First-principles data

When ZrPdCuZn in F-43m is calculated with r²SCAN, the wavelength at the reflectance minimum is 600 nm and the reflectance at the dip minimum is 34 %.

We ran r2SCAN+rVV10 on NbVSe4 in P-6m2 and found that its wavelength at the reflectance minimum is 520 nm and its reflectance at the dip minimum is 33 %.

When TiRhPtZn in I-4m2 is calculated with r²SCAN, the wavelength at the reflectance minimum is 450 nm and the reflectance at the dip minimum is 50 %.

We ran r²SCAN on Nb3V2Mo3 in Immm and found that its wavelength at the reflectance minimum is 400 nm and its reflectance at the dip minimum is 53 %.

We ran r²SCAN on HfPd5In2 in I4/mmm and found that its wavelength at the reflectance minimum is 690 nm and its reflectance at the dip minimum is 49 %.

When MgAl2 in I4_1/amd is calculated with r²SCAN, the wavelength at the reflectance minimum is 740 nm and the reflectance at the dip minimum is 82 %.

We ran r²SCAN on Nb3Al3C in Fd-3m and found that its wavelength at the reflectance minimum is 430 nm and its reflectance at the dip minimum is 45 %.

When Zr3Ga2 in P4/mbm is calculated with r²SCAN, the wavelength at the reflectance minimum is 480 nm and the reflectance at the dip minimum is 39 %.

We ran r2SCAN+rVV10 on La4PtPSe2 in P2/m and found that its wavelength at the reflectance minimum is 620 nm and its reflectance at the dip minimum is 17 %.

We ran r²SCAN on ScTiCo in P-62m and found that its wavelength at the reflectance minimum is 600 nm and its reflectance at the dip minimum is 49 %.

When Hf3Ti in Pmm2 is calculated with r²SCAN, the wavelength at the reflectance minimum is 690 nm and the reflectance at the dip minimum is 55 %.

When Ti4GaSiN2 in P-6m2 is calculated with r²SCAN, the wavelength at the reflectance minimum is 610 nm and the reflectance at the dip minimum is 51 %.